| formula | symmetry | theory | remark | formation energy [eV per atom] |
|---|---|---|---|---|
| Cd2HgSeTe2 | Imm2, no. 44 | r2SCAN | doubtful: it includes the strain energy of another functional's geometry | -0.47 |
| Hf3Ge2 | P4/mbm | PBEsol | - | -0.77 |
| W2MoN3 | Cm | PBE | - | -0.16 |
| Cd4SO3 | P-43m, no. 215 | SevenNet-l3i5 (machine-learned potential) | - | -0.87 |
| Hf4ZrC5 | R-3m, no. 166 | TPSS | doubtful: it includes the strain energy of another functional's geometry | -1.11 |
| Hg2Zn8SeS5Te4 | R3m | r2SCAN+SOC | doubtful: it includes the strain energy of another functional's geometry | -0.56 |
| HfMo | Cmmm, no. 65 | PBE | - | 0.10 |
| Ba4Cl5F3 | Pm, no. 6 | RPBE+D3 | doubtful: it includes the strain energy of another functional's geometry | -3.06 |